First-principles data

Calculations on Bi1 K1 O6 Sr1 Zr1 [F-43m, cubic] with vdW-DF yield a computed smallest valence-to-conduction band gap at the same k-point of 1.121 eV. Calculations on Ba1 O6 Pb1 Ti2 [Fm-3m, cubic] (under 4 GPa pressure) with DFT-PBEsol yield a V/N of 12.1 Å³/atom. Calculations on Co2 Ni1 Si2 V1 [Pmc2<sub>1</sub>, orthorhombic] ((001) in-plane biaxial strain of +0.8%) with DFT (LDA) yield a magnetic moment of 0.31 μ_B/atom. With SCAN, we obtain for ordered W<sub>0.5</sub>Mo<sub>0.5</sub>N [P6<sub>3</sub>/mmc, hexagonal] (remark: doubtful: it includes the strain energy of another functional's geometry) a ΔH<sub>f</sub> of -0.32 eV/atom.